Calculated properties

When GeSc2Te4 (100) in I-4m2 (5.8 Å thick layer) is calculated with HSE06 hybrid DFT, the computed band-gap energy is 1.33 eV. We ran DFT (PBE) on ordered PbZr0.5Ti0.5O3 (010) in Amm2 (8.0 Å thick layer) and found that its mean nearest-neighbour distance is 2.024 Å, its slab thickness d between the centres of the outermost atoms is 7.830 Å and its shortest nearest-neighbor distance is 1.752 Å. We ran r2SCAN meta-GGA on a 2D form of HfSn3Se3S5 and found that its electron affinity is 5.75 eV. When α-SnSe is calculated with PET-OMAD-S (machine-learned potential) (remark: doubtful: it includes the strain energy of another functional's geometry), the E_form is -0.44 eV atom⁻¹. As measured, it has a formation enthalpy of -88.6 kJ/mol. We ran DFT (PBE) on rutile VO2 (100) (9.1 Å thick layer) (remark: doubtful: it includes the strain energy of another functional's geometry) and found that its surface energy γ is 0.49 J/m². When a Te-for-Sb substitution in ordered GaAs0.5Sb0.5 in P3m1 (1 out of 9) is calculated with optB86b-vdW (remark: doubtful: it includes the strain energy of another functional's geometry), the ΔE_sub is -0.02 eV. When SnPbSi2Ge4 in Fmm2 is calculated with GFN1-xTB (tight binding), the G_VRH is 24.19 GPa, the modulus of elasticity (Hill average) is 64.61 GPa and the ω_max(Γ) of the simulation cell is 325.6 cm⁻¹. When Be9Mg2Ga in P-62m is calculated with DFT (PBEsol), the ρ is 2.490 g/cm³, the mean nearest-neighbour distance is 2.293 Å, the length of lattice vector a is 4.350 Å, the lattice parameter c is 8.118 Å, the average distance between Mg and its 12 nearest neighbours is 2.644 Å and the average distance between Ga and its 12 nearest neighbours is 2.628 Å. When ZrTi2 (11-20) in P-6m2 (9.4 Å thick layer) is calculated with r2SCAN meta-GGA, the surface energy γ is 2.01 J/m². When PbCdSeTe in Cm is calculated with SevenNet-0 (machine-learned potential), the volume per atom is 29.1 A^3/atom. When fluorite-type NiSi2 (111) (6.2 Å thick layer) is calculated with vdW-DF-cx, the computed band-gap energy is 0.00 eV. When a 2D form of α-PbO (layer count 2) is calculated with HSE06@PBE, the electron affinity is 2.16 eV.